DFT results

lithium lead fluoride Li₂PbF₆ in No. 162 by PBEsol => orientationally averaged refractive index in the long-wavelength limit 1.613, optical birefringence (extraordinary minus ordinary) 0.007
intermetallic Fe₃PtMn₂ in No. 65, on the lattice of Fe3PtPd2 by r2SCAN => DOS near EF (about ±0.2 eV) 0.660 states/eV per atom, spin polarization around the Fermi energy -61.21 %, largest atomic spin magnetic moment 3.743 μ_B
intermetallic Cu₅Al in No. 216 by PBEsol => bulk modulus 145 GPa
La2Pt2O3N in Fmmm by PBEsol => elastic Debye temperature θD 313.8 K
InGaAsBi in No. 156 by HSE06 => average volume per atom 30.2 Å^3/atom
Sc₂MgSe₂Te₂ in No. 1 by PBEsol => electron effective mass m* 1.35 mₑ
IrCuSiS₄ in No. 74 by PBEsol => elastic Debye temperature θD 430.6 K
tantalum carbide Ta₄C in No. 141, on the lattice of V4C by HSE06 => calculated band gap 0.00 eV
barium copper oxide Ba₂CuO₃ in No. 71, -1.5% biaxial strain in the (001) plane by MACE-MPA-0 (machine-learned potential) (remark: without LO-TO splitting) => maximum zone-center phonon frequency (no LO-TO splitting) 423 cm⁻¹
marcasite FeTe₂ in No. 58 by PBEsol => bulk modulus 111 GPa
yttrium hafnium indium nitride Y₂HfInN in No. 123 by TM => average volume per atom 20.4 Å^3/atom
ordered In₀.₆Al₀.₄P₀.₂Sb₀.₈ in No. 160, +1% biaxial strain in the (0001) plane by PET-OMat-S (machine-learned potential) => lowest Γ-point phonon frequency excluding acoustic modes (imaginary reported as negative) 25.96 cm⁻¹